Calculated properties

[GGA-PBEsol] BaCdBiF, (100) film, about 9 Å thick (on the ordered crystal's own axes): electron affinity = 2.47 eV
[r²SCAN+D3(BJ)] Ba2AuP in R-3m, rhombohedral, (11-20) surface plane, 13.9 Å thick film: electron affinity = 2.50 eV
[DFT-LDA] ZrSn3Se8 in P2/m, monoclinic, sheet, 1-layer-thick film: electron affinity = 6.26 eV
[r²SCAN+D3(BJ)] alpha-SnO in P4/nmm, sheet, 2 layers: electron affinity = 3.46 eV [experiment: SnO (P4/nmm): electron affinity = 3.8 eV (printed film about 4 nm thick, UPS)]
[optPBE-vdW] SrH4N2 in I41/amd, tetragonal, (001) surface plane, 13.6 Å thick film: electron affinity = 2.17 eV
[LAK] 1T-VBr2, sheet, 1-layer-thick film (remark: not the ground state): electron affinity = 2.77 eV
[r²SCAN+D3(BJ)] HgGaTeI in P3m1, sheet, 3 layers (remark: doubtful): electron affinity = 3.71 eV
[GGA-PBEsol] LaPtAs in I41md, tetragonal, (110) surface plane, 5.9 Å thick film: electron affinity = 3.43 eV
[DFT-LDA] VOF3 in Cmc21, orthorhombic, sheet, 1-layer-thick film: electron affinity = 6.77 eV
[TASK] Na3NbSe4 in I-43m, cubic, (001) surface plane, 7.4 Å thick film: electron affinity = 3.76 eV
[DFT-LDA] CdHgSeTe in Pmc21, (110) surface, 7.7 Å film: electron affinity = 4.47 eV
[DFT-LDA] GaAl2N3 in I-4m2, tetragonal, (100) surface plane, 9.4 Å thick film: electron affinity = 3.64 eV
[GGA-PBEsol] FrCuO in Cmcm, orthorhombic, (100) surface plane, 6.1 Å thick film: electron affinity = 1.37 eV
[HSE] CdZn4S2Se3 in R3m, (11-20) surface, 6.0 Å film: electron affinity = 3.47 eV
[DFT-LDA] B8 BaO, (10-10) surface plane, 16.2 Å thick film: electron affinity = 1.04 eV [experiment: BaO (Fm-3m): electron affinity = 1.3 eV]
[rMS-RPBEl] Al2SSe2 in Imm2, (010) surface, 11.3 Å film: electron affinity = 3.51 eV
[HSE] SrSiAs2, (110) film, ~10 Å thick, indexed on the ordered crystal's axes, outermost As replaced by Sb: electron affinity = 3.29 eV
[HSE] CaIrO3, (001) film, t ≈ 10 Å, outermost O atoms replaced with Se (remark: doubtful): electron affinity = 4.25 eV
[GGA-PBEsol] ordered Cd0.6Zn0.4S, (100) film, around 8 Å thick, {110} surface in the parent cubic setting, substitutional O on the outermost S sites: electron affinity = 4.68 eV
[r²SCAN+SOC] KSnH in P21/m, (010) surface, 13.7 Å film: electron affinity = 2.48 eV
[AM05] BaMg2Bi2 in I4/mmm, (101) surface, 4.4 Å film: electron affinity = 2.51 eV
[r²SCAN+rVV10] SrNiH6 in R-3m, rhombohedral, (11-20) surface plane, 4.7 Å thick film: electron affinity = 2.86 eV
[rev-vdW-DF2] ordered W0.5Mo0.5S0.5Se1.5 in Pm, monoclinic, sheet, N = 2 layers (remark: doubtful): electron affinity = 4.52 eV
[GGA-PBEsol] SrCrMn2F8 in Cmmm, orthorhombic, (100) surface plane, 7.0 Å thick film (remark: not the ground state): electron affinity = 3.35 eV
[r²SCAN] MgZn5Se4Te2 in P31m, trigonal, (10-10) surface plane, 18.5 Å thick film: electron affinity = 3.56 eV
[rVV10] CdAt2 in R-3m, rhombohedral, sheet, N = 4 layers: electron affinity = 4.67 eV
[r²SCAN] ordered MoS0.5Te1.5 in C2/m, monoclinic, sheet, N = 4 layers: electron affinity = 3.81 eV
[rev-vdW-DF2] Ca2SCl2 in R-3m, rhombohedral, sheet, N = 2 layers: electron affinity = 3.58 eV
[r²SCAN+SOC] Ba2CaF6 in Immm, orthorhombic, (010) surface plane, 11.9 Å thick film: electron affinity = 2.74 eV
[OFR2] P2S3 in Pmn21, orthorhombic, sheet, N = 2 layers: electron affinity = 3.47 eV
[HSE06+D3] Sn2SSe3 in Cm, sheet, 1 layer (remark: doubtful): electron affinity = 4.98 eV
[WC] HfMo2O8, neutral Va_Mo in a sheet, 33-atom supercell (remark: doubtful): electron affinity = 6.87 eV